Compound & Symmetry & Case & Theory & Result \\
\hline
Ir1 Pt1 Sn4 & P4/mmm & under biaxial strain of +1.6% in the (001) plane & PET-OMat-S (machine-learned potential) & minimum optical phonon frequency ω_min at the Γ point (imaginary modes negative) 71.55 cm^-1 \\
S1 Se1 W1 & R3m & under biaxial strain of +0.5% in the (0001) plane & rev-vdW-DF2 & cell volume per atom 19.4 Å^3/atom \\
CdAlGaSe3Te & P1 & +3% biaxial strain in the (100) plane & DFT (r2SCAN) & theoretical minimum direct energy gap 1.993 eV \\
YScPdCu & F-43m & - & DFT (r2SCAN) & cell volume per atom 19.4 Å^3/atom \\
S1 Sb1 Sc2 & R-3m & - & SOGGA & heat of formation -1.43 eV per atom \\
ordered Mg0.5Hg0.5S0.25Se0.75 & P3m1 & - & MACE-MPA-0 (machine-learned potential) & C44 13.65 GPa; Poisson's ratio (Hill) 0.345; longitudinal sound speed in the polycrystalline material 3.495 km s⁻¹; aggregate shear-wave velocity V_S 1.700 km s⁻¹; Debye temperature from elastic wave velocities 187.1 K \\
ordered In0.5Ga0.5Se & P3m1 & [11-20]–[0001] shear strain: +1.5% & r2SCAN+D3(BJ) & strain-induced change in total energy 0.173 meV/atom; shear stress 0.136 GPa \\
BaY2O4 (barium yttrium oxide) & Cmcm & - & DFT (PBEsol) & heat of formation -3.34 eV per atom \\